| compound | space group | case | functional | remark | result |
|---|---|---|---|---|---|
| AgSbTe$_2$ (silver antimony telluride) | P4/mmm | structure optimized with r2SCAN | PBEsol + Boltzmann transport with a constant relaxation time | the same calculation in r2SCAN missed its lab check on Hall coefficients for a constant mean free path; without dispersion, so weakly bound layers or chains may lie too far apart; the lattice has imaginary phonons at 295 K in one or more functionals; the mean Hall coefficient's sign depends on the scattering that is assumed; may not be converged | normal Hall coefficient at 295 K (low field along a, negative for n-type conduction) -0.778 ×10⁻¹⁰ m³/C; low-field ordinary Hall coefficient R$_H$ at 295 K for B ∥ c -1.10 ×10⁻¹⁰ m³/C; ordinary R$_H$ at 295 K (low-field limit, directional average, negative if electron-like) -0.886 ×10⁻¹⁰ m³/C |
| amorphous In-Ga-Zn-O (In:Ga:Zn = 2:1:1) | - | Ga atom (neighbours O at 1.81, 1.84, 1.90 and 2.30 Å; H at 1.69 Å; nearest metal Zn at 2.93 Å; 1.69 Å from the defect) at interstitial H (charge -1; as H on metal; nearest metals Ga at 1.7 Å, Ga at 1.7 Å, Ga at 2.8 Å, Ga at 3.1 Å and Zn at 3.3 Å) | LAK ΔSCF on r2SCAN geometries | not checked against measurements; a learned potential made the glass; usually not the lowest form at this charge; without the cell's charged background, about 0.2 eV higher per unit of positive charge | Ga 2p chemical shift in binding energy, referenced to the average of all Ga sites in the defect-free film 0.06 eV |
| SiCl$_2$I$_2$* → SiCl$_2$I* + I* on C49 TiSi$_2$(021) (Si-terminated, a < c < b setting) | - | - | harmonic transition-state theory on optB88-vdW//rev-vdW-DF2 | the same calculation in rev-vdW-DF2 missed its lab check on barriers; the surface itself rearranges; a bond is so stretched that an adsorbate may be little more than its pieces | log10 of the backward rate constant in site⁻¹ s⁻¹ at 300 °C and unit coverages 0.9 |
| amorphous InGaZnO4 | - | Zn atom (bonded to 4 O; to 5 O without the defect; 2.14 Å from the defect) at an O vacancy (charge +2; the missing O was bonded to 2 In and 1 Zn; nearest metals Zn at 2.1 Å, In at 2.2 Å, In at 2.4 Å, Ga at 3.1 Å and Ga at 3.4 Å) | DFT-r2SCAN | such values missed their lab check; a learned potential made the glass; the sign means little, as η is near 1 | ⁶⁷Zn C_Q -20.9 MHz; electric-field-gradient (EFG) asymmetry η 0.99 |
| aqueous cleavage of the B-O bond of [B(OH)2F-OSiH3]⁻ (a cluster model of borosilicate glass) by acid hydrolysis with H3O⁺ | - | 3 more waters included explicitly, 1 mol dm⁻³ etchant, proceeds dissociatively | B3LYP-D4/C-PCM | this method missed its lab check | Gibbs free energy rise ΔG (25 °C, between the two barrier-defining points of ωB97M-V) 33.1 kJ mol⁻¹ |
| Ge–Sn bond cleavage in GeH$_2$(OH)-SnH$_3$ (a cluster model of GeSn) by HF$_2$⁻ in aqueous solution | - | adduct-free direct pathway, 1 M etchant, 3 added explicit waters | ωB97M-V/SMD//B3LYP-D4 | this method missed its lab check | ΔE$_{elec}$ of the reactant complex vs. separated reactants -35.4 kJ mol⁻¹; electronic energy of the first intermediate relative to the separated reactants (with the bond broken and a new group on the center) 31.6 kJ/mol; electronic energy of the second transition state relative to the separated reactants (Ge-F forms and H transfer) 36.2 kJ/mol; E$_{el}$(INT2, bond cleaved, new group on the center) − E$_{el}$(separated reactants) 26.4 kJ mol⁻¹; electronic energy of TS3 (H transfer) relative to the separated reactants 48.7 kJ mol⁻¹; electronic energy of the exit-channel complex relative to the separated-reactant asymptote -44.0 kJ mol⁻¹ |
| gas-phase reaction Ag(EtCp) → Ag + EtCp | - | - | r2SCAN-D4//PBE0-D3(BJ) | not checked against measurements | reaction enthalpy for bond cleavage at 298 K 136.0 kJ mol⁻¹ |
| the reaction MoF5(g) + 5/2 H2O(g) → Mo(s) + 5/4 O2(g) + 5 HF(g) | - | - | CCSD(T) with measured sublimation enthalpies | - | enthalpy of reaction at 298 K 5.26 eV |
| formation of Zn(SiCl$_2$CH$_3$)(CH$_3$) from Zn(CH$_3$)$_2$ and SiCl$_2$ via gas-phase insertion | - | - | PW6B95-D3(BJ) on a saddle from the learned potential OrbMol-v2 | not checked against measurements; DFT didn't confirm this saddle | singlet TS electronic energy with respect to the isolated reactants -25.5 kJ mol⁻¹ |
| the gas-phase reaction WF6 + SiCl(OSiH3)3 → WClF5 + SiF(OSiH3)3 | - | second reactant: a molecular model of a chloride; surface modeled: silica | r2SCAN-D4//ωB97X-D3(BJ) | not checked against measurements | ΔH‡ (298 K, singlet path, vs. separated reactants) 113.9 kJ mol⁻¹ |
| AlN(0001), with NH2 on three in four of the top Al atoms and NH3 on the rest | - | HfI4 adsorbed, 1.00 nm² cell | transition-state theory on optB88-vdW//r2SCAN+rVV10 | not checked against measurements; the polar slab has an unscreened field | Arrhenius activation energy of molecular desorption at 250 °C 1.42 eV; log10 k$_{des}$ (k$_{des}$ in s⁻¹) for desorption of the intact molecule at 150 °C 2.5; log10 k$_{des}$ (k$_{des}$ in s⁻¹) for desorption of the intact molecule at 250 °C 5.7; log10 k$_{des}$ (k$_{des}$ in s⁻¹) for desorption of the intact molecule at 350 °C 7.9; log10 k$_{des}$ (k$_{des}$ in s⁻¹) for desorption of the intact molecule at 450 °C 9.5 |
| gaseous CoO(OH)2⁺ | - | triplet, rearranged, cation of: dihydroxooxocobalt | ωB97X-D3(BJ) | - | minimum internuclear distance r$_{min}$(Co–O) 1.714 Å |